Simulation summary

1. Mo vacancy in a stack of amorphous Al2O3 between Mo(110) electrodes with 6.2 more O per nm², 4.4 Å inside the electrode from interface 1, at a site bonded to 14 Mo, 8.9×10¹³ per cm²: r²SCAN (remark: one site in one model) shortest distance across the vacancy, Mo-Mo 2.61 angstrom